At the optB88-vdW level, a (010)-oriented surface of Mo2C (molybdenum hemicarbide) [Pnnm, #58] (7.8 Å thick film) (remark: doubtful: it includes the strain energy of another functional's geometry) shows a surface formation energy of 3.18 J m-2. At the SevenNet-0 (machine-learned potential) level, a (10-10)-oriented surface of GaNiTi [P-62m, #189] (11.6 Å thick film) shows a surface formation energy of 1.73 J m-2. At the SevenNet-l3i5 (machine-learned potential) level, the (101) surface of Ca3Mg4 [I4/mmm] (3.7 Å film) shows a surface formation energy of 0.46 J m-2. At the PBEsol level, the (100) surface of La3Pd2Si2N3 [I4/mmm] (3.9 Å film) shows a surface formation energy of 1.13 J m-2. According to PET-MAD-S 1.6 (machine-learned potential), a (010)-oriented surface of ordered In0.8Ga0.2Te0.6Se0.4 [R3m, #160] (6.3 Å thick film) has a surface formation energy of 0.25 J m-2. At the PBEsol level, the (100) surface of MoPt2 [Immm] (8.2 Å film) shows a surface formation energy of 2.77 J m-2. At the PBEsol+D3 level, a (001)-oriented surface of PbLaO2Cl [P2_1/m, #11] (15.8 Å thick film) shows a surface formation energy of 0.62 J m-2. According to r2SCAN+rVV10, a (001)-oriented surface of CrNb4N5 [I4/m, #87] (8.6 Å thick film) has a surface formation energy of 1.75 J m-2. At the PBEsol level, a (11-20)-oriented surface of ordered Mg0.5Zn0.5S0.5Se0.5 [R3m, #160] (4.0 Å thick film) shows a surface formation energy of 0.44 J m-2. At the HISS level, a (100)-oriented surface of ordered AgGaS0.5Se1.5 [C2, #5] (16.3 Å thick film) (remark: doubtful: it includes the strain energy of another functional's geometry) shows a surface formation energy of 0.66 J m-2. At the r2SCAN level, a (110)-oriented surface of ordered CoGa0.2Al0.8 [P4/mmm, #123] (8.0 Å thick film) shows a surface formation energy of 2.29 J m-2. At the HSEsol level, a (0001)-oriented surface of Zn3Au3Ca [P6_3/m, #176] (10.5 Å thick film) (remark: doubtful: it includes the strain energy of another functional's geometry) shows a surface formation energy of 0.91 J m-2. According to PBEsol+D3, a (001)-oriented surface of AuCsTeSe2 [C2/c, #15] (7.3 Å thick film) (remark: doubtful: it includes the strain energy of another functional's geometry) has a surface formation energy of 0.26 J m-2. According to HSE06, the (11-20) surface of PtPd2Te6 [R-3] (10.5 Å film) (remark: doubtful: it includes the strain energy of another functional's geometry) has a surface formation energy of 0.36 J m-2. At the HSE03 level, the (110) surface of MgNb2Ir3 [P4/mmm] (8.2 Å film) (remark: doubtful: it includes the strain energy of another functional's geometry) shows a surface formation energy of 2.42 J m-2. At the PBEsol level, the (11-20) surface of SrCuGe [P63/mmc] (8.3 Å film) shows a surface formation energy of 1.04 J m-2. At the PET-OMat-S (machine-learned potential) level, a (100)-oriented surface of CrB (chromium monoboride) [Cmcm, #63] (8.7 Å thick film) shows a surface formation energy of 3.91 J m-2. According to PET-OMat-S (machine-learned potential), a (001)-oriented surface of MnCrV3 [Cmcm, #63] (4.0 Å thick film) has a surface formation energy of 2.83 J m-2. At the MACE-MPA-0 (machine-learned potential) level, the (110) surface of Ta3V [Fm-3m] (4.5 Å film) shows a surface formation energy of 2.18 J m-2. At the WC level, a (010)-oriented surface of Pt2MgSi2 [C2/m, #12] (3.4 Å thick film) (remark: doubtful: it includes the strain energy of another functional's geometry) shows a surface formation energy of 2.08 J m-2. According to r2SCAN, the (110) surface of CoPTe [P21/c] (12.2 Å film) (remark: doubtful: it includes the strain energy of another functional's geometry) has a surface formation energy of 1.23 J m-2. According to r2SCAN, a (100)-oriented surface of Au3SbBi2 [Cmcm, #63] (13.6 Å thick film) has a surface formation energy of 0.53 J m-2. At the r2SCAN+SOC level, a (11-20)-oriented surface of ordered Mg0.25Cd0.5Zn0.25S [R3m, #160] (8.0 Å thick film) (remark: doubtful: it includes the strain energy of another functional's geometry) shows a surface formation energy of 0.48 J m-2. According to r2SCAN, a (111)-oriented surface of Zn3Mo [Pm-3m, #221] (11.0 Å thick film) has a surface formation energy of 2.02 J m-2. According to r2SCAN+rVV10, a (110)-oriented surface of Cr2WTiN2 [P4mm, #99] (8.3 Å thick film) has a surface formation energy of 2.39 J m-2. At the MACE-MPA-0 (machine-learned potential) level, the (110) surface of Sc4HfNi5 [P4/mmm] (8.8 Å film) shows a surface formation energy of 1.15 J m-2. According to r2SCAN, a (11-20)-oriented surface of CdTlSbCl6 [P312, #149] (10.2 Å thick film) has a surface formation energy of 0.14 J m-2. At the HSE06 level, the (110) surface of Rb2LaOsO6 [Fm-3m] (6.0 Å film) (remark: doubtful: it includes the strain energy of another functional's geometry) shows a surface formation energy of 0.66 J m-2. According to MS1, a (100)-oriented surface of Zn2Co5Fe [I4/mmm, #139] (9.8 Å thick film) (remark: doubtful: it includes the strain energy of another functional's geometry) has a surface formation energy of 2.11 J m-2. According to vdW-DF2, a (110)-oriented surface of CuCo3Nb2 [Ama2, #40] (8.5 Å thick film) (remark: doubtful: it includes the strain energy of another functional's geometry) has a surface formation energy of 1.92 J m-2. At the PET-OMat-S (machine-learned potential) level, a (100)-oriented surface of Ni2PtCo3 [C2/m, #12] (11.4 Å thick film) shows a surface formation energy of 2.12 J m-2. According to PBEsol, the (100) surface of LaRu2Si2N [I4/mmm] (10.2 Å film) has a surface formation energy of 2.09 J m-2.